Simulation summary

According to r²SCAN+rVV10, BiBr2Cl(001) surface (C2/m, #12) has a semilocal electron affinity of 4.23 eV and a semilocal ionisation energy of 7.33 eV.
According to r²SCAN+rVV10, a (110) slab of MgIn2Se4 (magnesium indium selenide) (Imma, #74) has a semilocal electron affinity of 5.25 eV and a semilocal ionisation energy of 6.04 eV.
At the r²SCAN+rVV10 level, the (130) surface of Ga2Te2Se (Imm2) shows a semilocal electron affinity of 4.64 eV and a semilocal ionisation energy of 5.90 eV.
According to r²SCAN+rVV10, β-silver metavanadate(010) surface (Cm, #8) has a semilocal electron affinity of 4.98 eV and a semilocal ionisation energy of 6.65 eV.
According to r²SCAN+rVV10, a (010) slab of BiO(IO3) (bismuth oxyiodate) (Pca2_1, #29) has a semilocal electron affinity of 3.19 eV and a semilocal ionisation energy of 6.08 eV.
According to r²SCAN+rVV10, MgPbGe2Cl14(0001) surface (P-31c, #163) has a semilocal electron affinity of 6.30 eV and a semilocal ionisation energy of 8.38 eV.
According to r²SCAN+rVV10, Sn2SrBr6(201) surface (C2/m, #12) has a semilocal electron affinity of 3.88 eV and a semilocal ionisation energy of 6.89 eV.
At the r²SCAN+rVV10 level, SnMgI4(0001) surface (P-31m, #162) shows a semilocal electron affinity of 3.31 eV and a semilocal ionisation energy of 5.83 eV.
At the r²SCAN+rVV10 level, Hg2P2Se6(001) surface (C2/c, #15) shows a semilocal electron affinity of 4.46 eV and a semilocal ionisation energy of 5.91 eV.
According to r²SCAN+rVV10, a (010) slab of PBr5 (phosphorus pentabromide) (Pbcm, #57) has a semilocal electron affinity of 4.09 eV and a semilocal ionisation energy of 6.41 eV.
At the r²SCAN+rVV10 level, cubic PZO(100) surface (Pm-3m, #221) shows a semilocal electron affinity of 2.69 eV and a semilocal ionisation energy of 5.53 eV.
According to DFT-r2SCAN, the (001) surface of TlAlCr2O8 (C2/m) has a semilocal electron affinity of 4.26 eV and a semilocal ionisation energy of 6.86 eV.
According to r²SCAN+rVV10, defect chalcopyrite mercury gallium selenide(100) surface has a semilocal electron affinity of 4.90 eV and a semilocal ionisation energy of 6.38 eV.
According to r²SCAN+rVV10, KHg2SO3Cl3(100) surface (Cmc2_1, #36) has a semilocal electron affinity of 3.96 eV and a semilocal ionisation energy of 7.17 eV.
At the r²SCAN+rVV10 level, half-Heusler IrZrAs(110) surface (F-43m, #216) shows a semilocal electron affinity of 3.49 eV and a semilocal ionisation energy of 4.21 eV.
At the r²SCAN+rVV10 level, the (100) surface of NbOBr2 (C2) shows a semilocal electron affinity of 4.86 eV and a semilocal ionisation energy of 5.95 eV.